Calculated properties

P21/c Hf₀.₅Zr₀.₅O₂ co-doped with 6.25% Al on the cation sublattice and 3.12% Cl on the anion sublattice, fully relaxed Hf₁₅Zr₁₅Al₂O₆₂Cl₂ supercell, one special quasi-random structure
functional: DFT-LDA
remark: not checked against measurements
energy difference from the polar Pca2_1 phase, E − E(Pca2_1): -42.4 meV per formula unit

VN (P-6m2), Pt on V's site, rich limits set by the pure elements or spontaneous vacancies, ignoring other compounds
functional: r2SCAN meta-GGA
remark: not checked against measurements
defect formation energy of dissolved Pt, V-rich chemical potentials, bulk Pt reference: 6.39 eV
defect formation energy of dissolved Pt, N-rich chemical potentials, bulk Pt reference: 3.68 eV

GaAlAs2 (P-4m2) with Te on 3.12% of the As sites (6.8×10²⁰ cm⁻³), ordered alloy, periodic array of neutral dopants, at the undoped r2SCAN lattice, no spin-orbit coupling
functional: TASK on r2SCAN geometries
remark: not checked against measurements; the sampled k-points may miss some valleys
EF − E_CBM of the pure host at equal electron concentration with a homogeneous compensating background charge: 0.459 eV

a (001) superlattice of perovskite SrTiO3 and SrZrO3, 3 and 1 cation planes in turn, stress-free, space group Pc, pseudocubic axes a ≤ b
functional: PBEsol on r2SCAN+rVV10 geometries
remark: not checked against measurements; its symmetry isn't settled
site-averaged aa component of the Sr Born effective charge tensor: 2.53 e
average Sr Born charge Z* parallel to b: 2.53 e
average c-axis Born charge of strontium: 2.57 e
site-averaged aa component of the Ti Born effective charge tensor: 6.54 e
average Ti Born charge Z* parallel to b: 6.54 e
average c-axis Born charge of titanium: 6.65 e

HfS₂ in space group P-3m1 doped to 6.2×10²⁰ cm⁻³ with Nb on the Hf sublattice (4.17% of sites), bulk layered crystal, periodic array of neutral dopants, at the undoped r2SCAN+rVV10 lattice, site symmetry 2/m, no spin-orbit coupling
functional: LAK on r2SCAN+rVV10 geometries
remark: not checked against measurements; another form is close in energy, and other methods may prefer it
calculated ⟨EIB⟩ − EV of the lowest majority-spin gap impurity band: 0.75 eV
calculated lower edge of the lowest majority-spin in-gap impurity band relative to the VBM: 0.69 eV
calculated top of the lowest majority-spin impurity-derived gap band above Ev: 0.78 eV
electron filling of the lowest-lying majority-spin impurity band within the bandgap: 100 %
Nb character of the lowest majority spin in-gap impurity band: 62 %
Nb-neighbor weight of the lowest impurity band in the majority-spin gap: 17 %

β-Si3N4 (P63/m), Al on Si's site next to Si on N's site, charge +1, spin 1/2, on the N site with 3 Si at a mean 1.73 Å, about C1 symmetry, nucleus: Si with 1 N at 1.92 Å, 2 Si at 2.21 Å and 1 Al at 2.49 Å, part of the defect and with the most spin
functional: r2SCAN on HSE06 geometries
remark: this charge is never the stable one; the isotropic part lacks core polarization
A_iso(²⁹Si): -288 MHz
anisotropic ²⁹Si hyperfine constant b (A∥ = a + 2b): -72.4 MHz

reaction Co(acac)3* → Co(CH3C(O)CHC(CH2)O)(acac)2* + H* on Co/Si-terminated CoSi(100) precovered with 14.1 Si per nm², 1.56 nm² cell, acac: acetylacetonate
functional: rev-vdW-DF2
remark: this method missed its lab check on clean surfaces' barriers; the surface itself rearranges
ETS − EIS, with the adsorbed reactant as initial state: 1.08 eV
apparent activation barrier, referenced to the gas-phase reactant: 0.26 eV
ETS(covered) − ETS(clean), both relative to the gas phase: 1.70 eV

a bilayer of GaSe-type Ga2SSe (S-Ga-Ga-Se from the bottom) on GaSe in AbbA BccB stacking, sites lettered from the bottom, anions in capitals, strained to a common lattice
functional: HSE06-D3(BJ) on r2SCAN+rVV10 geometries
remark: not checked against measurements
dipole potential step (upper vacuum relative to lower vacuum): 200.0 mV

cubic ordered Ga₀.₂₅Al₀.₇₅P (P4̄3m), point defect Ni_{Al}, ordered alloy, at the chemical-potential limit that minimizes the defect formation energy, μ_Ni = -0.66 eV and μ_Al = -1.19 eV referenced to the elements
functional: r2SCAN with HSE06 band edges
remark: the defect may not keep this charge in a larger cell; not checked against measurements
E_form at the VBM (q = +3): 2.81 eV
E_form at the VBM (q = +2): 2.15 eV

amorphous 4:1:1 indium-gallium-zinc oxide, O atom (bonded to 1 In and 2 Zn; 2.97 Å from the defect) at an O vacancy (charge 0; the missing O was bonded to 2 In and 1 Ga; nearest metals In at 1.3 Å, In at 1.9 Å, Ga at 2.6 Å, Zn at 3.1 Å and In at 3.9 Å)
functional: LAK on r2SCAN geometries
remark: such values missed their lab check; a learned potential made the glass
¹⁷O QCC (C_Q): 4.38 MHz

H-covered Ru(0001) (θ = 1 ML, fcc sites), O atom (in a molecule with no bond to the surface; bonded to C and Hf; O-C 1.39 Å, O-Hf 1.90 Å) of intact adsorbed Hf(OMe)4, θ = 0.99 nm⁻²
functional: r2SCAN+rVV10
height above the topmost non-hydrogen atom of the adsorbate-free surface: 5.9 Å

organosilicate glass (SiCOH) with one methyl group to each Si (modelled as Si22C22O33H66), reaction Si-CH3 + H2S → Si-SH + CH4 of one molecule with one Si-CH3 bond, at one 1.85 Å bond picked for a low transition state, with the attacked Si bonded to 2 O and 2 C, and the leaving C to 3 H and 1 Si at angles of 111°, 111° and 113° to the bond
functional: r2SCAN on r2SCAN+rVV10 geometries
remark: the same calculation in r2SCAN+rVV10 missed its lab check on reaction energies; the glass is a bond-switching model
energy change on reaction (starting from the free gas and the empty glass, by-product lost to the gas phase, negative if energetically favoured): -0.67 eV

4H-carborundum, Cᵢ–Mg_{Si} complex, quasi-cubic (k) Si site, total magnetic moment 0 μB for q = +2 and 1 μB for q = +1, metastable configuration for q = +1
functional: DD-r2SCAN
remark: the same atoms are lower as another defect
configuration coordinate displacement ΔQ for the +2/+1 transition: 1.34 amu^½ Å
peak atomic displacement for the +2/+1 charge-state pair: 0.16 Å

orthorhombic rhodium monosilicide (RhSi) (Pnma), cadmium diffusion by exchange with a vacancy, replacing silicon, paired with a silicon vacancy, b the shortest and c the longest axis
functional: r2SCAN meta-GGA
q_Bader(Cd) at the transition state: 0.32 e
transition-state cadmium magnetic moment: 0 μB
V_rel (saddle point): 6.8 Å3
nearest cadmium-silicon distance at the transition state: 2.45 Å
nearest cadmium-rhodium distance at the transition state: 2.52 Å

gallium zinc oxide (amorphous, 2 Ga per 1 Zn), O atom (bonded to 2 Ga and 2 Zn; 3.15 Å from the defect) at interstitial H (charge +1; as a hydroxyl; nearest metals Zn at 2.4 Å, Ga at 2.5 Å, Ga at 2.8 Å, Ga at 2.8 Å and Ga at 2.9 Å)
functional: r2SCAN meta-GGA
remark: such values missed their lab check; a learned potential made the glass; includes a lasting rearrangement of the glass; the sign means little, as η is near 1
¹⁷O QCC (C_Q): 4.00 MHz
asymmetry parameter η of the electric field gradient tensor: 0.91

indium zinc oxide (amorphous, 1 In per 5 Zn), Zn atom (bonded to 4 O; 3.38 Å from the defect) at interstitial H (charge -1; as a hydroxyl; nearest metals Zn at 2.0 Å, Zn at 2.3 Å, Zn at 2.5 Å, Zn at 2.5 Å and Zn at 2.8 Å)
functional: r2SCAN meta-GGA
remark: not checked against measurements; a learned potential made the glass; it may ionize in a larger cell; metals trap two of the electrons, and in HSE06 such forms are almost never as stable as charge +1; without the cell's charged background, about 0.2 eV higher per unit of positive charge; with the core hole its sign may differ
initial-state Zn 1s core-level binding energy shift relative to the Zn average in the defect-free film: -0.23 eV
Zn 1s BE shift (initial state only, same atom, defective minus pristine): -0.29 eV

amorphous 1:3:2 indium-gallium-zinc oxide, O atom (bonded to 1 Ga and 3 Zn; 3.55 Å from the defect) at interstitial H (charge +1; as a hydroxyl; nearest metals Zn at 2.3 Å, Ga at 2.3 Å, Zn at 2.8 Å, Ga at 2.9 Å and Ga at 3.0 Å)
functional: r2SCAN meta-GGA
remark: such values missed their lab check; a learned potential made the glass; includes a lasting rearrangement of the glass
¹⁷O QCC (C_Q): 2.74 MHz
asymmetry parameter η of the electric field gradient tensor: 0.78

elementary step HCOOH* → HCOO* + H* on N(CH₃)₂-covered Mo(110) with 2.7 preadsorbed N(CH₃)₂ per nm², supercell area of 1.12 nm²
functional: rev-vdW-DF2
TS O···H distance (bond cleavage): 1.25 Å
magnitude of the TS imaginary frequency with the slab atoms held fixed: 1279 cm⁻¹
transition-state net Bader charge of the adsorbate: -1.22 e
zero-point energy contribution to the forward activation barrier: -0.18 eV

Al diffusion along the coincidence interface of Ru(0001) with Si-terminated 3C-SiC(111), 4:3 supercell match, relative rotation 30°, with the strain (1.4% and 1.4%) applied to SiC
functional: DFT (PBEsol)
remark: the same calculation in r2SCAN missed its lab check; an idealized interface; metastable, as the host can rebuild around the defect
Em(Al_i) along [21̄1̄0], interstitial or interstitialcy: 1.06 eV
Em(Al_i) along [011̄0], interstitial or interstitialcy: 1.06 eV

gaseous BMe2(Me-amd), name: (N,N'-dimethylacetamidinato)dimethylborane
functional: G0W0@ωB97X-D3(BJ)//ωB97X-D3(BJ)
negative of the energy of occupied level 1 relative to vacuum, counted from the highest, degenerate levels grouped: 8.3 eV
negative of the energy of occupied level 2 relative to vacuum, counted from the highest, degenerate levels grouped: 9.7 eV
negative of the energy of occupied level 3 relative to vacuum, counted from the highest, degenerate levels grouped: 10.3 eV
negative of the energy of occupied level 4 relative to vacuum, counted from the highest, degenerate levels grouped: 11.3 eV
negative of the energy of occupied level 5 relative to vacuum, counted from the highest, degenerate levels grouped: 12.0 eV
negative of the energy of occupied level 6 relative to vacuum, counted from the highest, degenerate levels grouped: 12.6 eV

hexagonal lanthanum sesquioxide, point defect Cu_{La}, total magnetic moment 1 μB for q = -1 and 0 μB for q = -2
functional: r2SCAN + one-dimensional multiphonon theory with HSE06 coupling
remark: it has rearranged away from the named sites; one vibration describes it poorly; such values missed their lab check badly, and real capture can be far faster
electron capture cross section by direct multiphonon emission at 300 K for the defect in charge state -1: 2.2e-18 cm²

ZnO (P63mc), Na on Zn's site at the threading edge (a-type) dislocation, Burgers vector 1/3⟨11-20⟩, line along [0001], glide plane (1-100), core structure: 8 ring, one defect per 10.4 Å of line
functional: r2SCAN meta-GGA
remark: this method missed its lab check in Si
binding energy to the dislocation (positive = attractive) at a Fermi level 0.18 eV above the VBM: 1.06 eV
binding energy to the dislocation (positive = attractive) at a Fermi level 1.19 eV above the VBM: 0.90 eV

one Zr adatom at the A step of Rh(111), the step with a square microfacet
functional: transition-state theory on PBEsol
remark: the same calculation in r2SCAN+rVV10 missed its lab check on barriers
terrace hopping rate per path at 25 °C: 2.4e+07 s⁻¹
terrace hopping rate per path at 100 °C: 2.4e+08 s⁻¹
terrace hopping rate per path at 250 °C: 3.3e+09 s⁻¹
terrace hopping rate per path at 400 °C: 1.4e+10 s⁻¹

reaction in which H₂O₂ keeps its own O–O bond while splitting the Ti–O bond of TiF₃–OSi(OH)₃ (a cluster model of titanium silicate) in water, 3 extra explicit H2O, [etchant] = 1 M, incoming ligand coordinates to the metal first
functional: r2SCAN-D4/SMD//B3LYP-D4
remark: this method missed its lab check; the change with temperature is unreliable; the metal has fewer neighbors than in many solids, so may react far more easily than its film; the metal may hold too few waters; ωB97M-V's barriers on metals are below measured ones; forms with a further bridge, which can be much lower, were left out
log10 of the pseudo-first-order Eyring rate constant per bond in s⁻¹ at 80 °C and 1 mol/L etchant: 8.6